| formula | system | theory | remark | distance between Si and C at the transition state, the shorter of two bonds the reaction forms [Å] | distance between Si and C at the transition state, the longer of two bonds the reaction forms [Å] | lower bound on the imaginary frequency of the transition state [cm^-1] |
|---|---|---|---|---|---|---|
| otherwise hydrogen-covered (0001) face of 4H-SiC with bilayer steps | reaction SiCl2(g) → SiCl2* (addition to dangling bonds; the Si atom bridges the two sites) at two neighbouring atoms of a step's edge (bare C and bare C), surface cell area 2.62 nm² | r²SCAN+rVV10 | other bonds change too | 1.87 | 2.82 | 64 |